{"formula": "[MoO2(C4H3O6)(OH)(H2O)]²⁻(aq)", "case": "octahedral, singlet, ligand bound by 1 alcohol O and 1 carboxyl O, protonated at alcohol O; ligand, in any protonation state: L-tartrate", "xc": "B3LYP-D4/C-PCM with 12 explicit outer waters", "mean bond length from Mo to the ligand's alcohol O [Å]": 1.938, "average Mo–O(carboxyl) bond length [Å]": 2.163, "average Mo–O(oxo) bond length [Å]": 1.732, "⟨r(Mo–O_OH)⟩ [Å]": 1.907, "mean Mo–O(H2O) bond length [Å]": 2.399, "number of solute–H···OH₂ hydrogen bonds to the outer waters": 2}